First-principles data

| crystal | case | theory | remark | result |
|---|---|---|---|---|
| a parallel bilayer of PtSe2 on ZrS2 midway between AbC AbC and AbC BcA stacking | sites lettered from the bottom, anions in capitals, strained to a common lattice | r²SCAN+rVV10 | not checked against measurements | energy relative to AbC AbC stacking 24.25 meV per unit cell; interlayer spacing between the facing atomic planes 3.179 Å; electrostatic potential step (vacuum above minus below) 57.1 mV |
| stack of two identically oriented HfSe2 monolayers in the AbC BcA arrangement | sites lettered from the bottom, anions in capitals | rev-vdW-DF2 | not checked against measurements; sensitive to the choice of valence shells | energy relative to AbC AbC stacking 32.84 meV per unit cell; interlayer spacing between the facing atomic planes 3.197 Å |
| parallel bilayer of SnS2 on ZrS2 midway between AbC AbC and AbC BcA stacking | sites lettered from the bottom, anions in capitals, strained to a common lattice | HSE06-D3(BJ) on r²SCAN+rVV10 geometries | not checked against measurements; sensitive to the layer spacing, which this method didn't relax | energy relative to AbC AbC stacking 32.33 meV per unit cell |
| a parallel bilayer of SnSe2 on HfSe2 in AbC CaB stacking | sites lettered from the bottom, anions in capitals, strained to a common lattice | optB86b-vdW | not checked against measurements; sensitive to the choice of valence shells | energy relative to AbC AbC stacking 85.07 meV per unit cell; interlayer spacing between the facing atomic planes 3.664 Å |